Simulation summary

pyrochlore La$_2$Zr$_2$O$_7$, (111) in-plane biaxial strain of +1.2% by r2SCAN => electron band mass 1.09 m₀
C$_2$Cl$_4$N$_3$P (space group Cmcm), under biaxial strain of +1% in the (001) plane, other dimensions fixed by rVV10 (remark: doubtful) => electron band mass 3.88 m₀
Sr$_2$AuSbO$_6$ (space group C2/m), keeping the Sr$_2$AuBiO$_6$ lattice by HSE06 => electron band mass 2.45 m₀
Hf$_3$SnS$_5$Se$_3$ (space group P3m1) by rev-vdW-DF2 => electron band mass 0.52 m₀
TlInB$_2$O$_6$ (space group R$\bar{3}$), under biaxial strain of -3% in the (11$\bar{2}$0) plane, other dimensions fixed by r2SCAN => electron band mass 0.49 m₀
hcp Ar, pressure: 4 GPa by LDA => electron band mass 0.44 m₀; vs observed: Ar (solid, Fm-3m) at ambient pressure: electron mass = 0.45 m_e (from Wannier series of CH3I impurity, impurity exciton spectra)
ferroelectric LiTaO$_3$ (space group R3c), shear strain of +2.25% between the [0001] and [11$\bar{2}$0] directions by PBEsol => electron band mass 0.87 m₀
C$_4$SeS$_5$ (space group Pc), pressure: 2 GPa by vdW-DF-cx => electron band mass 0.79 m₀
SO$_2$ (space group Aea2) by HSE06+D3 => electron band mass 2.77 m₀
MgCdSTe (space group R3m) by SCAN => electron band mass 0.18 m₀
Pb5Se4Te (space group P63/mmc) by PBEsol => electron band mass 0.20 m₀
C6H4Br2O2Se (space group Pc), at 1 GPa by r2SCAN+D3(BJ)-ATM (remark: doubtful) => electron band mass 1.04 m₀
C14H26PdO6 (space group P-1) by r2SCAN+rVV10 (remark: doubtful) => electron band mass 5.36 m₀
SrZrSbPO$_8$ (space group Cm) by HSE06 => electron band mass 0.82 m₀
C$_{12}$H$_{10}$Cl$_2$HgN$_2$O$_4$ (space group P$\bar{1}$), pressure: 2 GPa by rVV10 => electron band mass 3.17 m₀
AsFI₂ (space group Cm, #8) by r2SCAN+D3(BJ) (remark: doubtful) => electron band mass 1.41 m₀
RbTaBr$_6$ (space group R$\bar{3}$m) by r2SCAN (remark: doubtful: two programs disagree under PBEsol) => electron band mass 1.54 m₀
C$_6$H$_2$Br$_2$N$_2$O (space group P2$_1$2$_1$2$_1$), pressure: 4 GPa by r2SCAN+D3(BJ) => electron band mass 3.22 m₀
ScO2 (space group C2/m), -1.2% biaxial strain in the (001) plane by HSE06 (remark: doubtful: the k-points may have missed a band edge, or a crossing of bands) => electron band mass 1.37 m₀
LiLa$_2$AgO$_2$S$_2$ (space group P$\bar{4}$m2) by PBEsol (remark: doubtful) => electron band mass 0.39 m₀
Sc2CuAgTe4 (space group Ima2) by r2SCAN => electron band mass 0.53 m₀
Hf$_2$SnGeO$_8$ (space group I$\bar{4}$m2) by PBEsol => electron band mass 0.41 m₀
C$_{16}$H$_{12}$N$_8$Se$_2$ (space group P$\bar{1}$) by HSE06+D3 (remark: doubtful) => electron band mass 5.10 m₀
InGa$_2$AlAs$_4$ (space group I$\bar{4}$) by LDA => electron band mass 0.04 m₀